crystal	space group	case	theory	average DOS within approximately ±0.4 eV of the Fermi level [states/eV per atom]
HfNi<sub>2</sub>Si<sub>2</sub>	I4/mmm	-	N12-SX	0.373
VWMoRu	F-43m	neutral v<sub>W</sub>, 32-atom cell	DFT-PBEsol	0.808
BaIr<sub>4</sub>Si<sub>4</sub>	I4/m	Al<sub>Si</sub>, 1 in 12	DFT-r2SCAN	0.263
TaSnPt<sub>2</sub>Se<sub>8</sub>	Pm	neutral Ta<sub>i</sub>, 24-atom cell	rVV10	0.403
Sr<sub>2</sub>LaCu<sub>9</sub>	C2/m	neutral V<sub>Cu</sub> (site 1 of 3), 36-atom cell	HISS	0.409
ScRuGa	P-62m	-	rev-vdW-DF2	0.552
PtPb3Bi	P42/mnm	-	DFT-HSE06	0.376
MgZrGa<sub>2</sub>	P4/mmm	neutral Mg<sub>Ga</sub>, 32-atom cell	DFT-HSE06	0.254
CaPd<sub>2</sub>Au<sub>4</sub>	I4/mmm	Zn<sub>Pd</sub>, 1 in 8	DFT-PBEsol	0.323
Ti<sub>3</sub>MoRh<sub>2</sub>	P-3m1	Ag<sub>Rh</sub> (next to 8 Ti), 1 in 12	DFT-HSE06	0.372
Ba<sub>2</sub>LiOsO<sub>6</sub>	Fm-3m	S<sub>O</sub>, 16.7% S	SCAN	0.562
Hf<sub>2</sub>ZrAgN	P4/mmm	neutral V<sub>Ag</sub>, 30-atom cell	HSE12s	0.624